First-principles data

compound & symmetry & theory & elastic shear modulus [GPa] & E-modulus [GPa] \\
\hline
O13 V6 & Fmmm & DFT-r2SCAN & 69 & 184 \\
Bi1 Cu1 P2 S6 & R3̄ & r²SCAN+rVV10 & 15 & 39 \\
S1 Se3 Zr3 & Cm & r²SCAN+rVV10 & 40 & 105 \\
Sc6FeAs2 & P-62m & DFT-PBEsol & 51 & 129 \\
Ac4 Ge1 Se3 & I4/mmm & r²SCAN+rVV10 & 36 & 90 \\
Al2 Ge2 La1 & P3̄m1 & DFT-r2SCAN & 39 & 99 \\
Ba1 Ga1 Pt1 & P2₁3 & DFT-r2SCAN & 12 & 35 \\
Pd1 V3 & Fm3̄m & DFT-r2SCAN & 44 & 119 \\
Ni1 Rh1 Sn4 & P4/mmm & DFT-r2SCAN & 38 & 102 \\
ZrHg & P4/mmm & r²SCAN+rVV10 & 52 & 135 \\
CsMnAs & P4/nmm & r²SCAN+rVV10 & 19 & 46 \\
La1 Na1 P2 S6 & P3̄1c & DFT-r2SCAN & 8 & 20 \\